Computed values

Bi2 Ir2 O7 (Fd-3m) by r2SCAN meta-GGA → ΔE_f -1.11 eV per atom
ThCr2Si2-type LaCo2Si2 by phonons alone in PBEsol, at 300 K → electron MFP at 300 K 8.0 nm
LaZrN2 (P63/mmc) by DFT (PBEsol) → line resistivity at 8 nm linewidth and 300 K (square cross-section) 29.0 uOhm cm
tetragonal SiS2 by HSE06 with spin-orbit coupling where it matters → conduction-band effective mass 0.48 m₀
NaZrS2 (P63/mmc) by DFT (PBE) → net magnetic moment μ 0.18 Bohr magnetons per atom
Tl2BiF5 (Amm2) by the Bethe-Salpeter equation (on r²SCAN's bands) → Bethe-Salpeter binding energy E_b of the first singlet exciton 0.680 eV, E(first bright exciton) − E(S_1) 156 meV, total oscillator strength of the first bright excitonic transition 3.47 per nm³, lowest bright exciton oscillator strength for optimally polarised light 10.4 per nm³, exciton singlet–triplet splitting 473.9 meV
Br6 K1 Nb1 (R-3), element: K by a learned potential, harmonic, on a structure that the potential relaxed and DFT didn't → MLIP-predicted lowest ω_opt(Γ) (< 0 if imaginary) 39 cm-1, highest zone-centre mode wavenumber from an ML force field neglecting LO/TO splitting 239 cm-1, lowest cell-doubling zone-boundary phonon frequency (MLIP, imaginary modes shown as negative) -15 cm-1, largest imaginary phonon frequency from a machine-learning potential (given as negative, 0 if none) -15 cm-1, highest phonon wavenumber calculated with a machine-learning force field 289 cm-1
Pt1 S2 (Pnnm) by r2SCAN meta-GGA → ΔE_f -0.20 eV per atom [expt.: Pt1 S2 (P-3m1): formation enthalpy -26 kcal/mol (298 K)]
As4 Pd1 Si3 (I-42m) by r²SCAN+rVV10 → V/N 21.1 Å3/atom
Ce1 La2 O5 (R-3m), no spin by r2SCAN meta-GGA → calculated density 6.76 g/cm³, E_coh per atom 6.94 eV per atom
Cl6 Ni1 Rb2 (Fm-3m), gap: G0W0 by the Bethe-Salpeter equation (on r²SCAN's bands) → Bethe-Salpeter binding energy E_b of the first singlet exciton 0.911 eV, energy difference ΔE between the lowest bright exciton and the lowest singlet state 864 meV, exciton singlet–triplet splitting 286.6 meV
Bi1 Cs2 F6 K1 (Fm-3m) by HSE06, of the electrons alone, at long wavelengths → birefringence 0.000, refractive index (RI) 1.482
MoB2 (Pmmn) by r2SCAN meta-GGA → net magnetic moment μ 0.00 Bohr magnetons per atom
antifluorite K2PtCl6 (Fm-3m) by r2SCAN meta-GGA → net magnetic moment μ 0.00 Bohr magnetons per atom
Ag1 Al1 Be1 O3 (R3m) by r2SCAN meta-GGA → net magnetic moment μ 0.00 Bohr magnetons per atom
K1 Na1 O6 V2 (C2/c) by r2SCAN meta-GGA → ΔE_f -2.54 eV per atom